First-principles data

| Formula | Space group | Method | Result |
|---|---|---|---|
| Mg₃TaRh₄ | Pmmm, no. 47 | DFT-r2SCAN | DOS at EF with SOC 0.33 per eV per atom; cohesive energy including spin-orbit coupling 4.84 eV per atom |
| Sc₆MnPt₅ | Immm, no. 71 | DFT-r2SCAN | DOS at EF with SOC 0.50 per eV per atom; cohesive energy including spin-orbit coupling 5.52 eV per atom |
| Y4SiTeS2 | P2/m | DFT-r2SCAN | DOS at EF with SOC 0.32 per eV per atom |
| HfPtZn | P-62m, no. 189 | DFT-r2SCAN | DOS at EF with SOC 0.47 per eV per atom; cohesive energy including spin-orbit coupling 5.09 eV per atom |
| Ta4Nb3Fe | P4/mmm | DFT-r2SCAN | DOS at EF with SOC 1.07 per eV per atom; cohesive energy including spin-orbit coupling 6.71 eV per atom |
| PdIn₆Sb₂ | P-62m, no. 189 | r2SCAN+rVV10 | DOS at EF with SOC 0.36 per eV per atom |
| Mg₈Ir₂Ag | C2/m, no. 12 | DFT-r2SCAN | DOS at EF with SOC 0.34 per eV per atom |
| ordered Hf₀.₅Zr₀.₅In | P4/mmm, no. 123 | DFT-r2SCAN | DOS at EF with SOC 0.56 per eV per atom |
| Y₇Ru₂Te₂ | Imm2, no. 44 | DFT-r2SCAN | DOS at EF with SOC 0.52 per eV per atom |
| AuInBi | C2/m, no. 12 | r2SCAN+rVV10 | DOS at EF with SOC 0.38 per eV per atom |
| Ni₃Fe₂Sb(PO₄)₆ | R3, no. 146 | r2SCAN+U | DOS at EF with SOC 0.18 per eV per atom |
| AgSnSe | P21/c | r2SCAN+rVV10 | DOS at EF with SOC 0.16 per eV per atom |
| MnAg₄Au₅ | P4/mmm, no. 123 | DFT-r2SCAN | DOS at EF with SOC 0.29 per eV per atom |
| ScPd6Bi | P4/mmm | DFT-r2SCAN | DOS at EF with SOC 0.24 per eV per atom |
| CoIn6Bi2 | P-62m | r2SCAN+rVV10 | DOS at EF with SOC 0.54 per eV per atom |
| PtHg4 | Im-3m | DFT-r2SCAN | DOS at EF with SOC 0.21 per eV per atom |